An unsupported 1.89-nm-thick nanosheet with (001) faces, made of diplatinum silicide (I4/mmm) (13 atomic layers, both faces Si-terminated) was studied in DFT (r2SCAN), where its optimized spacing between layers 1 and 2, counted from the top surface equals 1.402 Å, its optimized spacing between layers 2 and 3, counted from the top surface equals 1.511 Å and its optimized spacing between layers 3 and 4, counted from the top surface equals 1.510 Å. H in an interstitial position adjacent to substitutional C on the N site in boron nitride (F-43m) (charge -1, spin 1/2, about Cs symmetry, nucleus: C with 4 B at 1.52 to 1.56 Å, part of the defect, 1.52 Å from the atom with the most spin) was studied in hybrid DFT (HSE06) (remark: this charge is never the stable one), where its isotropic ¹³C hyperfine coupling constant equals -13.4 MHz, its ¹³C anisotropic hyperfine parameter b (A∥ = a + 2b) equals 3.06 MHz, its net spin within the atom's Voronoi cell equals 0.013 electrons, its l = 0 projected spin population in the atom's PAW sphere equals -0.002 electrons and its l = 1 component of the spin population in the atom's PAW sphere equals -0.001 electrons. Vacancy-mediated Cu diffusion in iridium monosilicide (Pnma) (on Ir's site, paired with a vacancy of Ir, axes b < a < c) was studied in optB86b-vdW on r²SCAN geometries (remark: the same calculation in r2SCAN missed its lab check; an upper bound), where its E<sub>a</sub> for diffusion at constant c<sub>v</sub> equals 2.82 eV. Within PBEsol ΔSCF on r²SCAN+rVV10 geometries, a Ti atom (bonded to 4 Cl, and to 2 O of the surface) of intact adsorbed TiCl4 on ZrO<sub>2</sub>(-111) (monoclinic, hydroxylated, bridging OH at 4.5 nm⁻²) (coverage 0.75 per nm²) (remark: its lab check passed, but had no case like this; its calibration, in a metal, may not carry over; a bond of the surface opens; less sure, as electrons probably drifted into a level that the hole pulls down; less sure for a transition metal in a compound) is found to have a Ti 2p3/2 BE (vs. E<sub>vac</sub> of the adsorbate-free surface, one-point calibration to experiment) of 462.33 eV. Within RPBE//r²SCAN+rVV10, the reaction PH3(g) → PH2* + H* (dissociative adsorption; PH2 goes to the Al atom and H to the As atom) at two bonded surface atoms (bare Al and bare As) on bare GaAs(110) (1.35 nm² cell) (remark: r2SCAN+rVV10 missed its lab check on barriers) is found to have an activation barrier relative to the adsorbed state of 1.31 eV, a ΔE‡ measured from the infinitely separated reactants of 0.91 eV and an activation energy of the reverse reaction of 1.08 eV. Substitutional Li on the Ga site adjacent to substitutional Al on the Ga site in beta-gallium(III) oxide (C2/m) (charge +1, spin 3/2, on the Ga site with 4 O at a mean 1.84 Å and the Ga site with 6 O at a mean 2.00 Å, about C1 symmetry, nucleus: Al with 6 O at 1.87 to 2.02 Å, part of the defect, 1.94 Å from the atom with the most spin) was studied in r²SCAN on HSE06 geometries (remark: the ground state is unsure), where its net spin within the atom's Voronoi cell equals -0.008 electrons. Within DFT (r2SCAN), Ge on Ga's site next to interstitial F in wurtzite GaN (P63mc) (charge 0, Cs symmetry, local vibrational mode: the 3rd highest of 8 found about its light atoms, mostly of atoms other than the defect's F) (remark: further local modes may be missing) is found to have a harmonic frequency of 791 1/cm. Within DD-r²SCAN, O in an interstitial position adjacent to substitutional Be on the Si site in 4H-silicon carbide (P6<sub>3</sub>mc) (in its lowest form at each charge) (remark: not checked against measurements) is found to have a relaxation volume of the defect with charge -2, electron chemical potential at the VBM of 7.9 Å^3, a relaxation volume in charge state -2 with the Fermi level at the conduction band minimum of 6.9 Å^3, a dE_f/dε_∥ ((001) biaxial strain, tension positive, charge state -2, E<sub>F</sub> = E<sub>VBM</sub>) of -23 meV/%, a minimum ∂E<sub>form</sub>/∂ε over orientations, uniaxial tension along [100] with lateral relaxation, charge state -2, Fermi level at E<sub>v</sub> of -27 meV/% and an upper limit over orientations of the formation energy vs. tensile strain slope, uniaxial stress along [100], charge -2, Fermi energy at the valence band edge of 25 meV/%. Within harmonic transition-state theory on r²SCAN+rVV10//rev-vdW-DF2, the reaction Ni(CH2CHCH2)(Cp)* → Ni(cyclo[CCHCHCHCH])(CH2CHCH2)* + H* on Ni/Si-terminated NiSi(111) precovered with 1.7 CH2CHCH2 per nm² (1.16 nm² cell) (remark: the same calculation in rev-vdW-DF2 missed its lab check on clean surfaces' barriers; the barrier may be far too high, as the path may not begin at the reactant's lowest pose; may be too fast, as any rise to the separated fragments isn't counted) is found to have a log10 of the forward rate constant in s⁻¹ at 200 °C of 4.8, a log10 of the forward rate constant in s⁻¹ at 300 °C of 6.2, a log10 of the forward rate constant in s⁻¹ at 400 °C of 7.2 and a decadic logarithm of the reactive sticking coefficient at 300 °C in the absence of blocking by the layer of 0.0. An unsupported 0.72-nm-thick nanosheet with (100) faces, made of ditantalum silicide (I4/mcm) (7 atomic layers, both faces Si-terminated, 300 K, current along [010]) was studied in PBEsol + non-self-consistent spin-orbit coupling on rescaled r²SCAN geometries (remark: not checked against measurements), where its ballistic electrical conductance per unit width with a rigid -0.2 eV shift of the Fermi level equals 3.38 G₀/nm, its ballistic electrical conductance per unit width with a rigid -0.1 eV shift of the Fermi level equals 3.95 G₀/nm, its ballistic electrical conductance per unit width with a rigid +0.1 eV shift of the Fermi level equals 3.44 G₀/nm and its ballistic electrical conductance per unit width with a rigid +0.2 eV shift of the Fermi level equals 2.86 G₀/nm. Within PBE0-D3(BJ)/SMD//B3LYP-D4 with 12 explicit outer waters, NO<sub>3</sub>⁻ binding to [Mn(H<sub>2</sub>O)<sub>6</sub>]³⁺ in water (giving [Mn(NO<sub>3</sub>)(H<sub>2</sub>O)<sub>5</sub>]²⁺ + H<sub>2</sub>O) (ligand, in any protonation state: nitrate) (remark: the same calculation in ωB97M-V/SMD missed its lab check; the method's mean absolute error on like measurements is 3.3 log units) is found to have a log₁₀ K<sub>bind</sub> (25 °C) of 0.3. Cp–SiH<sub>2</sub> bond breaking, cyclo[CH(SiH<sub>2</sub>)CHCHCHCH]* → (Cp)* + SiH<sub>2</sub>*, on Mo/Si-terminated tetragonal MoSi<sub>2</sub> (110) was studied in optB88-vdW//rev-vdW-DF2 (remark: the same calculation in rev-vdW-DF2 missed its lab check), where its intrinsic activation energy of the surface step, from the adsorbed reactant equals 0.66 eV. The reaction O-Co(C5H5)* + NH3 → O-Co(NH2)* + CpH (co-reactant's ligand exchange; following O-H* + CoCp2 → O-Co(C5H5)* + CpH; the grafted Co is bonded to one O and one OH of the surface) on α-cristobalite SiO2(101) with 4.9 single silanols per nm² (1.63 nm² cell) was studied in rev-vdW-DF2//r²SCAN+rVV10 (remark: r2SCAN+rVV10 missed its lab check on barriers; a spin crossing wasn't calculated; the reference surface isn't in its lowest form), where its activation barrier relative to the adsorbed state equals 1.70 eV, its energy barrier of the reverse surface reaction, from adsorbed products equals 0.35 eV and its energetic span of the reaction path, desorption included (largest rise from any state to a later one) equals 2.89 eV. Within HSE06 on r²SCAN geometries, an O atom (neighbours Zn at 2.04 Å (which has 4 O), In at 2.07 Å (4 O), In at 2.19 Å (5 O); 2.4 Å from the defect) at an O vacancy holding one H (charge 0; as H on metal; the missing O was bonded to 3 In; nearest metals In at 2.0 Å, In at 2.3 Å, Zn at 2.8 Å, In at 2.8 Å and Zn at 3.2 Å) in amorphous In-Zn oxide (In:Zn = 1:1) (remark: a learned potential made the glass; it may ionize in a larger cell; this form is never the stable one in HSE06) is found to have a site-projected s spin magnetisation (PAW sphere) of 0.009 electrons and a p contribution to the atom's net spin in its projector augmented-wave (PAW) sphere of 0.108 electrons. Within HISS, a missing Al atom adjacent to substitutional Mg on the Al site in wurtzite aluminum nitride (net spin 2 μB at charge +2 and 1 μB at charge +1, in a metastable form at charge +1) (remark: the same atoms are lower as another defect; one charge is never the lowest (negative U); from an extrapolated curve; such barriers missed their lab check, and real ones can be far lower) is found to have a classical activation energy for hole capture at charge +1, from the CC diagram of 0.07 eV and a hole capture barrier from Marcus theory (initial charge state +1) of 0.06 eV. Within hybrid DFT (HSE06), oxygen at an interstitial site near the junction of monoclinic-phase ZrO<sub>2</sub>(001) and amorphous SiO<sub>2</sub> (3.6 Å into the monoclinic ZrO2 from interface 1, bonded to 1 O + 3 Zr at charge +2, bonded to 3 Zr at charge -2) (remark: one site in one model; a metastable level; the defect moves or rebonds away from this site; its depth differs with its charge; this method missed its lab check; includes rebonding) is found to have a vertical charge-transition level from +1 to 0, measured from the m-ZrO<sub>2</sub> valence-band maximum of 2.66 eV, an E<sub>relax</sub> after vertical transition (+1 → 0) of 1.61 eV and a ΔQ = (Σ m<sub>i</sub> ΔR_i²)^½ between charge states +1 and 0 of 13.1 amu^½ Å. W in an interstitial position in zinc-blende gallium arsenide (net spin 3 μB at charge +3 and 2 μB at charge +2) was studied in HISS (remark: such values missed their lab check), where its vertical emission energy for radiative capture of an electron by the defect in charge state +3 equals 1.39 eV and its Franck-Condon photoionization energy for hole release from charge +3 equals 0.33 eV. polar orthorhombic (Pca21) HfO<sub>2</sub> with Sn on 6.25% of the cation sites ((001) film at 0% biaxial strain, one quasi-random Hf30Sn2O64 cell, uniform polarization reversal with the polar and spacer layers swapping roles) was studied in DFT (LDA) (remark: not checked against measurements), where its switching barrier E<sub>b</sub> equals 77.0 meV per formula unit, its reaction energy of polarization switching, E<sub>final</sub> − E<sub>initial</sub>, without dopant rearrangement equals 0.0 meV per formula unit and its c-axis spontaneous polarization, half the polarization change on switching equals 55.5 μC/cm2. Within DFT (r2SCAN), In on Al's site near the interface of Al2O3 on As-terminated In0.5Ga0.5As(001) (0.2 Å into the amorphous Al2O3 from interface 1, the upper As-terminated (001) face of In0.5Ga0.5As against Al2O3, at a site bonded to 1 As + 4 O) (remark: one site in one model; one charge is only metastable; the glass itself may hold the carrier; includes a wider rearrangement of the stack; not converged with the cell's size; the same calculation in HSE06 missed its lab check) is found to have a thermodynamic charge-state transition energy (0/-1) from the valence band top of In<sub>0.5</sub>Ga<sub>0.5</sub>As of 0.25 eV and a thermodynamic charge-state transition energy (-1/-2) from the valence band top of In<sub>0.5</sub>Ga<sub>0.5</sub>As of 0.46 eV. a shorted capacitor of wurtzite Al0.67Sc0.33N (0001) on Pt(111) and under Nb-ended NbN(111) (8 cation planes thick, ordered alloy with zigzag chains of the rarer cation, fcc Pt and rock-salt NbN strained to fit the film, abrupt single-domain model, polarized away from the top interface, planes counted from the interface that the polarization points away from) was studied in r²SCAN+rVV10 (remark: not checked against measurements; the top electrode is strained by up to 5.0%), where its out-of-plane polar cation–anion displacement in cation layer 7 equals 0.53 Å and its out-of-plane polar cation–anion displacement in cation layer 8 equals 0.58 Å. A surface Ti atom (bonded to 5 O, and to O of the adsorbate; 1.3 Å below the adsorbate-free surface's top heavy atom) beside reacted MoO2Cl2 (split into ClMoO2 (on O and Ti) and Cl (on Ti)) on bare rutile TiO2(110) (coverage 0.87 per nm²) was studied in r²SCAN ΔSCF on r²SCAN+rVV10 geometries (remark: its lab check passed, but had no case like this; other products may be lower; less sure for a transition metal in a compound), where its XPS chemical shift of Ti 2p3/2 from the substrate component equals 0.33 eV, its initial-state contribution to the Ti 2p3/2 core-level shift relative to the substrate peak equals 0.31 eV and its final-state (screening) contribution to the Ti 2p3/2 binding energy shift from the substrate line equals 0.02 eV. tungsten thermal ALD on the W(110) surface by alternating WBr5 and HCHO pulses (doses: 10 Pa for 2 s then 100 Pa for 10 s, with 5 s purges) was studied in a mean-field microkinetic model on optB88-vdW//rev-vdW-DF2 (worse than guessing on published processes) (remark: this model missed its lab check; saturation is unsure, as dense layers rebuild the surface; no growth of W, with solid C favoured; that may be false, as this functional puts deposition too far uphill), where its net W GPC at 100 °C equals 0.00 atoms/nm², its net W GPC at 300 °C equals 0.00 atoms/nm² and its net W GPC at 400 °C equals 0.0053 atoms/nm². Within TASK on r²SCAN geometries, InP (F-43m) at 6.25% N occupancy of the P site (1.2×10²¹ N atoms per cm³) (periodic array of neutral dopants, at the undoped r2SCAN+rVV10 lattice, no spin-orbit coupling) (remark: not checked against measurements) is found to have a ΔE<sub>VBM</sub> (doped minus undoped, host cores aligned) of -0.060 eV, a fraction of spectral weight preserved at the valence band edge of 94 %, a N character of the VBM of 3.0 %, a ΔE<sub>CBM</sub> (doped minus undoped, host cores aligned) of -0.712 eV, a retained spectral weight at the conduction band minimum (CBM) of 74 % and a proportion of the CBM wavefunction residing on N of 6.9 %. Al–N bond cleavage in Al(OH)<sub>2</sub>(H<sub>2</sub>O)-NHAl(OH)<sub>2</sub>(H<sub>2</sub>O) (a cluster model of AlN) by H<sub>2</sub>PO<sub>4</sub>⁻ in aqueous solution (3 further explicit waters, etchant at 1 mol/L, a path on which the metal first binds the new group) was studied in PBE0-D3(BJ)/SMD//B3LYP-D4 (remark: this method missed its lab check; includes the metal's uptake of water; the metal may hold too few waters; forms with a further bridge, which can be much lower, were left out), where its Gibbs free energy change at 25 °C from the separated reactants to transition state 1 (Al-O bond-forming step) equals 1.3 kJ/mol. The recoil ejection of HfBr from the surface of clean amorphous HfO<sub>2</sub> after replacing O with 2 Br at 2.5 nm⁻² (kick along the outward normal to the group HfBr as a whole with ligands that it shared with its neighbours, which has 3 Hf-O, 3 Hf-Br and 1 Br-Hf bonds to the surface and whose Hf lies 1.62 Å below the highest atom, 1.19 nm² cell at 0 K, one trajectory after a recoil of 20.29 eV, the departing fragment being the kicked atoms with any ligands that hung on them, less any that have broken away) was studied in r²SCAN molecular dynamics (remark: a learned potential made the glass), where its Δz<sub>frag</sub> at t = 132.77 fs equals 3.53 Å, its Δz<sub>frag</sub> at t = 168.73 fs equals 4.03 Å, its Δz<sub>frag</sub> at t = 207.73 fs equals 4.52 Å and its Δz<sub>frag</sub> at t = 249.72 fs equals 5.00 Å. the aqueous cleavage of the Si-O bond of Si(OH)3-OSO2OH (a cluster model of SiO2 in sulfuric acid) by H3PO4 with H3O⁺ (3 further explicit waters, etchant at 1 mol/L, its parts already together, associative path) was studied in ωB97M-V/C-PCM//B3LYP-D4 (remark: this method missed its lab check; the change with temperature is unreliable), where its lg(k/s⁻¹) per bond from Eyring theory at 80 °C and c(preassociated etchant) = 1 mol/L equals 4.4 and its lg(k/s⁻¹) per bond from Eyring theory at 160 °C and c(preassociated etchant) = 1 mol/L equals 3.9. grain-boundary diffusion of Ga along the (10-12)[1-210] symmetric tilt boundary of hcp Ru was studied in DFT-PBEsol (remark: the same calculation in r2SCAN missed its lab check; may depend on the cell's width), where its barrier to gallium migration by an interstitial or interstitialcy mechanism along [10-1-1] equals 1.84 eV. the aqueous species TeO<sub>2</sub>(C<sub>2</sub>H<sub>4</sub>NO<sub>2</sub>)(OH)<sub>3</sub>²⁻ (octahedral, singlet, ligand bound by 1 amine N; ligand, in any protonation state: glycinate) was studied in ωB97M-V/SMD//B3LYP-D4 with no outer waters, where its Wiberg bond order between tellurium and the ligand's amine nitrogen equals 0.30, its minimum Wiberg index of the Te=O bonds equals 0.87, its highest Wiberg bond index between tellurium and an oxo oxygen equals 0.90, its lowest Wiberg index between tellurium and a hydroxo ligand equals 0.51 and its max. WBI(Te–OH) equals 0.57. α-Ga2O3 (R-3c) with Nb on 6.25% of the Ga sites (2.6×10²¹ cm⁻³) (periodic array of neutral dopants, at the undoped r2SCAN lattice, no spin-orbit coupling) was studied in TASK on r²SCAN geometries (remark: not checked against measurements), where its mean energy of the minority-spin Nb d level in the conduction band relative to the VBM equals 7.17 eV, its lower edge of the minority-spin Nb d resonance in the conduction band relative to the valence band maximum equals 6.64 eV, its upper band edge of the Nb d level (minority spin) in the CB above the VB edge equals 7.72 eV, its filling of the minority-spin CB level with Nb d character equals 0.0 % and its localisation on Nb of the minority-spin Nb d level resonant in the conduction band equals 70 %. A gain peak (mostly the O-C stretch of CH3 bonded to O) in the infrared difference spectrum (after less before, reacting groups only, field normal to the surface, 20 cm-1 line width) of the step N-H* + SiPh(OMe)3 → N-SiPh(OMe)2* + MeOH on β-Si3N4(0001) with 6.0 NH2 and 6.0 NH per nm² (1.5 nm² cell) was studied in r²SCAN+rVV10 (remark: not checked against measurements; the product may have lower forms), where its height-matched single-line IR intensity gained per simulation cell equals 65 km/mol. anatase TiO<sub>2</sub>:Bi,Ta (1 Bi and 1 Ta at Ti sites, 16-formula-unit cell) (lowest arrangement found, stress-free, space group P1, the ideal anatase cell's axes a ≤ b) was studied in DFT-PBEsol (remark: the same calculation in r2SCAN+rVV10 missed its lab check; the cell is polar, so this may be a frozen ferroelectric's response), where its frequency of the a-polarised soft phonon equals 246 1/cm, its frequency of the b-polarised soft phonon equals 222 1/cm, its soft phonon frequency for polarization along c equals 289 1/cm, its soft-mode share of the a-axis lattice permittivity equals 0.14, its soft-mode share of the b-axis lattice permittivity equals 0.19 and its soft-mode share of the c-axis lattice permittivity equals 0.18. Within r²SCAN+rVV10, Mg3/Pt(111) (lowest form found, unreacted with the surface) (remark: this method missed its lab check; the program warned about an electronic state) is found to have a binding energy per atom relative to isolated adatoms (positive = bound) of -0.18 eV, an adatom detachment energy (one atom, final state an isolated adatom) of -0.26 eV, a ΔE per atom relative to bulk metal of -1.51 eV and a per-atom atomization energy of the supported cluster, to free atoms and the bare surface of 3.33 eV.